Within rVV10, the point defect Nb_Mo^0 in NbVMo2S8 (P-6m2, hexagonal) (36-atom host supercell, chemical potentials taken from the elemental phases) is found to have a formation energy of -0.54 eV.
PbSnTe2(11-20) (R-3m, rhombohedral) (4.6 Å thick film) was studied in HSE06 hybrid DFT, where its calculated smallest direct gap equals 1.468 eV.
Within DFT-LDA, a freestanding sheet of TiSnSe2Te2 (Pm, monoclinic) (layer number N = 1) is found to have a calculated band gap of 0.00 eV.
orthorhombic CsPbBr3(010) (Pnma, orthorhombic) (9.3 Å thick film) was studied in PW91 (remark: doubtful: it includes the strain energy of another functional's geometry), where its surface energy equals 0.13 J/m².
YbSi(001) (Cmcm, orthorhombic) (7.7 Å thick film) was studied in r2SCAN meta-GGA, where its density of states within about 0.2 eV of the Fermi level equals 0.542 states/eV per atom.
Within DFT (PBEsol), the (11-20) surface of CaCdF4 (R-3m) (5.7 Å film) is found to have an ionization potential of 6.72 eV.
A thin film exposing the (100) face of WP (film thickness ~8 Å) was studied in rSCAN, where its density of states within about 0.2 eV of the Fermi level equals 0.499 states/eV per atom.
Within HSE06@PBE, the (001) surface of GeSiO4 (P21) (21.1 Å film) is found to have an electron affinity of 4.91 eV.
Mn3Si(110) (Fm-3m, cubic) (6.0 Å thick film) was studied in revPBE (remark: doubtful), where its net magnetic moment equals 1.15 μB per atom.
Within DFT (PBE), the point defect Sb_Mn^0 in C1b MnPtSb (supercell of 24 atoms) is found to have a mean outward shift of the defect site's first shell of neighbours of 0.043 Å and a largest shift of a host atom of 0.097 Å.
Within DFT-LDA, the point defect B_Si (site 1 of 5) in ordered Ge0.5Si2.5N4 (Pm, monoclinic) (substituted fraction x = 1/10) (remark: doubtful) is found to have a net spin moment of the cell of 0.355 μB and a largest spin moment on one atom of 0.101 μB.
Within HSEsol, PdSeS(010) (Pca21, orthorhombic) (17.1 Å thick film) is found to have an ionization potential of 5.50 eV.